DFT results

La₂Pd₄Pt₂Si [C2/m] by PET-OMat-S (machine-learned potential) => arithmetic mean of the Voigt and Reuss shear moduli 38.09 GPa, Young's modulus (Voigt–Reuss–Hill average) 103.6 GPa, ν (Hill average) 0.360, longitudinal sound velocity v_l (polycrystalline) 3.998 km s⁻¹, transverse sound velocity v_t of the polycrystalline aggregate 1.872 km s⁻¹, Debye temperature derived from elastic moduli 235.0 K
AgCd₂InSe₄ [I-42m] by PET-OMAD-S+D3(BJ) (machine-learned potential) => arithmetic mean of the Voigt and Reuss shear moduli 13.51 GPa, Young's modulus (Voigt–Reuss–Hill average) 37.54 GPa, elastic stiffness c11 67.50 GPa, elastic stiffness c12 52.54 GPa, elastic stiffness c13 51.62 GPa, elastic stiffness c33 64.93 GPa
AgPbSeF [P4/nmm] by PET-MAD-S 1.6 (machine-learned potential) => arithmetic mean of the Voigt and Reuss shear moduli 20.53 GPa, Young's modulus (Voigt–Reuss–Hill average) 55.22 GPa, elastic stiffness c11 94.20 GPa, elastic stiffness c12 47.86 GPa, elastic stiffness c13 46.98 GPa, elastic stiffness c33 69.39 GPa
Ir₄Rh₂NiAl₇ [C2/m] by PET-OMat-S (machine-learned potential) => arithmetic mean of the Voigt and Reuss shear moduli 66.99 GPa, Young's modulus (Voigt–Reuss–Hill average) 181.1 GPa, ν (Hill average) 0.352, longitudinal sound velocity v_l (polycrystalline) 5.220 km s⁻¹, transverse sound velocity v_t of the polycrystalline aggregate 2.496 km s⁻¹, Debye temperature derived from elastic moduli 351.1 K
K₂AlInSb₂ [Cm] by r2SCAN => arithmetic mean of the Voigt and Reuss shear moduli 9.66 GPa, Young's modulus (Voigt–Reuss–Hill average) 25.51 GPa, ν (Hill average) 0.321, longitudinal sound velocity v_l (polycrystalline) 3.147 km s⁻¹, transverse sound velocity v_t of the polycrystalline aggregate 1.615 km s⁻¹
K₂ZnSe₂ [Ibam] by PET-OMat-S (machine-learned potential) => arithmetic mean of the Voigt and Reuss shear moduli 10.19 GPa, Young's modulus (Voigt–Reuss–Hill average) 26.28 GPa, ν (Hill average) 0.289, longitudinal sound velocity v_l (polycrystalline) 3.240 km s⁻¹, transverse sound velocity v_t of the polycrystalline aggregate 1.764 km s⁻¹, Debye temperature derived from elastic moduli 187.4 K
TiAg₂Al [P4/mmm] by MACE-MPA-0 (machine-learned potential) => arithmetic mean of the Voigt and Reuss shear moduli 31.05 GPa, Young's modulus (Voigt–Reuss–Hill average) 84.77 GPa, elastic stiffness c11 134.2 GPa, elastic stiffness c12 75.10 GPa, elastic stiffness c13 102.7 GPa, elastic stiffness c33 116.5 GPa
CoP₂O₆ [P-31m], same cell size and shape as CoAs₂O₆ by PBEsol => arithmetic mean of the Voigt and Reuss shear moduli 65.17 GPa, Young's modulus (Voigt–Reuss–Hill average) 159.7 GPa, elastic stiffness c11 275.5 GPa, elastic stiffness c12 85.97 GPa, elastic stiffness c13 11.47 GPa, elastic stiffness c33 159.6 GPa
SrSbO₃ [C2/m] by PBEsol (remark: doubtful: two programs disagree under PBEsol) => arithmetic mean of the Voigt and Reuss shear moduli 48.26 GPa, Young's modulus (Voigt–Reuss–Hill average) 129.6 GPa, ν (Hill average) 0.342, longitudinal sound velocity v_l (polycrystalline) 5.795 km s⁻¹, transverse sound velocity v_t of the polycrystalline aggregate 2.838 km s⁻¹, Debye temperature derived from elastic moduli 391.3 K
Ca₂NiZn₂ [Immm] by PET-OMat-S (machine-learned potential) => arithmetic mean of the Voigt and Reuss shear moduli 17.28 GPa, Young's modulus (Voigt–Reuss–Hill average) 45.89 GPa, ν (Hill average) 0.328, longitudinal sound velocity v_l (polycrystalline) 4.036 km s⁻¹, transverse sound velocity v_t of the polycrystalline aggregate 2.041 km s⁻¹, Debye temperature derived from elastic moduli 244.6 K
Al₃AuO₆ [P-1] by MACE-MPA-0 (machine-learned potential) => arithmetic mean of the Voigt and Reuss shear moduli 74.35 GPa, Young's modulus (Voigt–Reuss–Hill average) 194.1 GPa, ν (Hill average) 0.305, longitudinal sound velocity v_l (polycrystalline) 6.680 km s⁻¹, transverse sound velocity v_t of the polycrystalline aggregate 3.538 km s⁻¹, Debye temperature derived from elastic moduli 538.5 K
wurtzite SiGe [P6₃mc] by LDA => arithmetic mean of the Voigt and Reuss shear moduli 62.16 GPa, Young's modulus (Voigt–Reuss–Hill average) 150.3 GPa, elastic stiffness c11 179.4 GPa, elastic stiffness c12 46.50 GPa, elastic stiffness c13 29.32 GPa
PtAuPb₂ [Pmma] by PET-OMAD-S (machine-learned potential) => arithmetic mean of the Voigt and Reuss shear moduli 17.50 GPa, Young's modulus (Voigt–Reuss–Hill average) 48.03 GPa, total-energy difference E − E_P-3m1 5.40 meV per atom, ν (Hill average) 0.372, longitudinal sound velocity v_l (polycrystalline) 2.429 km s⁻¹, transverse sound velocity v_t of the polycrystalline aggregate 1.096 km s⁻¹
Li₂HfF₆ [P-31m] by PBEsol => arithmetic mean of the Voigt and Reuss shear moduli 37.57 GPa, Young's modulus (Voigt–Reuss–Hill average) 93.37 GPa, elastic stiffness c11 99.33 GPa, elastic stiffness c12 30.12 GPa, elastic stiffness c13 43.01 GPa
Hg₃ZnSTe₃ [R3m] by PBEsol => arithmetic mean of the Voigt and Reuss shear moduli 14.76 GPa, Young's modulus (Voigt–Reuss–Hill average) 39.95 GPa, elastic stiffness c11 70.59 GPa, elastic stiffness c12 37.12 GPa, elastic stiffness c13 28.90 GPa, elastic stiffness c33 77.39 GPa
SrCo₂Ga₂ [Fddd] by PBEsol => arithmetic mean of the Voigt and Reuss shear moduli 26.64 GPa, Young's modulus (Voigt–Reuss–Hill average) 72.14 GPa, ν (Hill average) 0.354, longitudinal sound velocity v_l (polycrystalline) 4.268 km s⁻¹, transverse sound velocity v_t of the polycrystalline aggregate 2.030 km s⁻¹, Debye temperature derived from elastic moduli 260.8 K